- HfSn3Zr4N2 (space group Fmmm): HSE06 (remark: without LO-TO splitting) ω_max(Γ) 571 cm⁻¹
- TiAg2 (space group P6/mmm): LDA (remark: without LO-TO splitting) ω_max(Γ) 207 cm⁻¹
- Li5H4F (space group R-3m): PET-MAD-S 1.6 (machine-learned potential) (remark: without LO-TO splitting) ω_max(Γ) 1139 cm⁻¹
- Sr2NiCuSb2 (space group P-6m2), +2.4% equibiaxial strain in (0001): MACE-MPA-0 (machine-learned potential) (remark: without LO-TO splitting) ω_max(Γ) 152 cm⁻¹